PdPt2Ag [P4/mmm, tetragonal] was studied in DFT-r2SCAN, where its ρλ product along the least favorable axis equals 7.42 ×10⁻¹⁶ Ω m². Within DFT-r2SCAN, Zr4NbRu5 [P4/mmm, tetragonal] is found to have a mean Bader charge on zirconium atoms of 1.55 e, a mean Bader charge on niobium atoms of 1.15 e and a mean Bader charge on ruthenium atoms of -1.47 e.